Calculated properties

r²SCAN ΔSCF on r²SCAN+rVV10 geometries run on amorphous HfO2 with 6.7 OH per nm², surface Hf atom (bonded to 6 O, and to F of the adsorbate; 3.0 Å below the adsorbate-free surface's top heavy atom) beside reacted HF (split into F (on Hf) and H (on O)), coverage 0.84 per nm² (remark: its lab check passed, but had no case like this; one small patch, and a learned potential made the glass; other products may be lower; less sure for a transition metal in a compound) finished: core-level Hf 4f7/2 binding-energy shift (relative to the substrate's own line) = 0.60 eV, initial-state part of the Hf 4f7/2 shift (relative to the substrate's own line) = 0.38 eV, final-state (screening) part of the Hf 4f7/2 shift (relative to the substrate's own line) = 0.22 eV